First-principles data

With LAK on r²SCAN geometries, we obtain for an H atom (neighbours Ga at 1.73 Å (which has 4 O), In at 2.05 Å (4 O); nearest O at 2.45 and 2.50 Å) at an O vacancy holding one H (charge 0; as H on metal; the missing O was bonded to 1 In, 1 Ga and 1 Zn; nearest metals Ga at 1.9 Å, Zn at 1.9 Å, In at 2.5 Å, Ga at 2.6 Å and In at 2.9 Å) in am-InGaZnO$_4$ (remark: a learned potential made the glass; it may ionize in a larger cell; this form is never the stable one in HSE06) a net s spin on the atom (in its PAW sphere) of 0.011 electrons.